orthorhombic Sr3CaSi8 in C222 by r2SCAN => mixing energy relative to SrSi2 and CaSi2 in the I41/amd structure 5.212 meV/atom